Computed values

At the r2SCAN meta-GGA level, Ag(Si) in alpha-quartz silicon(IV) oxide [P3₂21] (most stable geometry for each charge state) (remark: depends on the cell's size; not checked against measurements) shows a shift per unit pressure of the (-1/-2) defect level measured from the valence band edge, ET − EV of -45 meV/GPa and a rate of change with pressure of EC − ET for the (-1/-2) level of 138 meV/GPa.

According to HSE06 hybrid DFT, the Vac(F)-Vac(Ca) associate in cubic calcium difluoride (most stable geometry for each charge state) (remark: an unsure charge correction; not checked against measurements) has a shift per unit pressure of the (-1/-2) defect level measured from the valence band edge, ET − EV of 53 meV/GPa and a rate of change with pressure of EC − ET for the (-1/-2) level of 23 meV/GPa.